{"compound": "hydrogen adatom on fluorine-precovered molybdenum (321) (10.8 × 10¹⁴ F atoms/cm²)", "system": "1.11 nm² surface supercell", "method": "rev-vdW-DF2", "shortest interfacial H–Mo bond, adsorbate H to surface Mo [Å]": 1.92}